Calculated properties

GGA-PBEsol run on Ag2SnS2Se (space group Cmc21), (100) surface, 18.3 Å film finished: IP = 5.24 eV
PET-MAD-S 1.6 (machine-learned potential) run on Ra2CdBi2 (space group C2/c, #15), In substituting for Cd (InCd), site fraction 1/6 finished: energy of substitution = 0.31 eV
r²SCAN run on Hf6PtBi (space group Pm-3, #200) finished: N(E) within ~0.4 eV of EF = 0.778 states/eV per atom
GGA-PBEsol run on CoPtGe4 (space group R-3m, #166), (11-20)-oriented surface, thickness t = 4.1 Å finished: N(E) within ~0.2 eV of EF = 0.552 states/eV per atom
r²SCAN+SOC run on BaCu2GaS4 (space group I-42m, #121), neutral Ga on the S site (GaS), 32-atom supercell, elemental reference states (remark: doubtful: it includes the strain energy of another functional's geometry) finished: formation energy = 1.90 eV
vdW-DF-cx run on Ag2In3 (space group P4/mbm, #127), (100)-oriented surface, thickness t = 11.2 Å finished: N(E) within ~0.2 eV of EF = 0.379 states/eV per atom
HSE run on Pt4NiCu4, slab model of the (001) surface, approximately 7 Å thick, indexed in the ordered unit cell, with Li on the outermost Cu sites finished: N(E) within ~0.2 eV of EF = 0.341 states/eV per atom
LDA run on ScCo (space group Pm-3m, #221), Ir substituting for Co (IrCo), site fraction 1/16 (remark: doubtful) finished: total spin moment ms of the cell = 0.107 μB, largest atomic spin magnetic moment = 0.015 μB
r²SCAN run on LaRuGe (space group P4/nmm, #129), (100)-oriented surface, thickness t = 17.2 Å finished: surface energy = 1.19 J m-2
r²SCAN+rVV10 run on cesium hexafluoroaurate (space group R-3m, #166), (11-20)-oriented surface, thickness t = 8.1 Å finished: EA = 6.29 eV
GGA-PBEsol run on D019 Mg3Y (space group P63/mmc), neutral Mg vacancy, 24-atom cell, Mg-rich finished: formation energy = 1.45 eV
GAM run on PtTa2S4Se2, P substituting for Se (PSe) in a sheet, site fraction 1/10 (remark: doubtful) finished: work function φ = 5.14 eV